Calculated properties

α-GeTe [R3m, #160], +2% (0001) biaxial strain | r2SCAN | me* 0.22 m₀